Calculated properties

Calculations on an In atom (bonded to 5 O at 2.06 to 2.22 Å) in amorphous In-Ga oxide (In:Ga = 2:1) (defect-free, quenched sample 6) with r²SCAN with semicore states (remark: such values missed their lab check, which had only other elements; a learned potential made the glass; the sign means little, as η is near 1) yield a quadrupole coupling C_Q of ¹¹⁵In of 201 MHz.